BaV2O6 (barium metavanadate) in C2/m by r²SCAN -> field gradient Vzz (Ba) -20.9 ×10²¹ V/m², field gradient's asymmetry (Ba) 0.51, quadrupole coupling size (Ba) 119 MHz, highest NQR line (Ba) 62.1 MHz, field gradient Vzz (V) -4.66 ×10²¹ V/m², field gradient's asymmetry (V) 0.50
Y2Cu5Zn12 in R-3m by r²SCAN -> field gradient Vzz (Y) -0.27 ×10²¹ V/m², field gradient's asymmetry (Y) 0.00
C4H6MnO6 in P2_12_12_1 by HSE -> sizes of the largest moments within atomic spheres (Mn) 4.24 μB
Sr2Pd4Al5 in Pnma by r²SCAN -> elastic constant (C11) 140 GPa, elastic constant (C12) 57.8 GPa, elastic constant (C13) 60.0 GPa, elastic constant (C22) 165 GPa, elastic constant (C23) 56.1 GPa, elastic constant (C33) 122 GPa
GaHfS in P4/nmm by r²SCAN -> interband ε2 (3 eV) 9.8, interband ε2 (5 eV) 11
YAcO2Se in P4mm by r²SCAN -> quadrupole coupling size (O) 0.365 MHz, highest NQR line (O) 0.099 MHz, field gradient Vzz (Se) 2.09 ×10²¹ V/m², field gradient's asymmetry (Se) 0.00
CoPt5Zn4 in P4/mmm by r²SCAN -> mean Bader charge (Co) 0.64 e, mean Bader charge (Pt) -0.65 e, mean Bader charge (Zn) 0.66 e
Fe3Co2 in P4/mmm by r²SCAN -> bulk modulus 196 GPa
Pd9Cu2Ag in P4/mmm by r²SCAN -> bulk modulus 171 GPa
TeSe3O in P1 by r2SCAN+rVV10 -> elastic constant (C24) 1.6 GPa, elastic constant (C25) 1.1 GPa, elastic constant (C26) 0.4 GPa, elastic constant (C34) -0.8 GPa, elastic constant (C35) 1.6 GPa, elastic constant (C36) -0.7 GPa
BiMg2IrO8 in Cmmm by r²SCAN -> elastic constant (C11) 290 GPa, elastic constant (C12) 35.1 GPa, elastic constant (C13) 81.2 GPa, elastic constant (C22) 234 GPa, elastic constant (C23) 102 GPa, elastic constant (C33) 329 GPa
MgPd4Pt3 in C2/m by r²SCAN -> colour CIELAB (L*) 85, colour CIELAB (a*) 1, colour CIELAB (b*) 3, colour CIELAB (C*) 4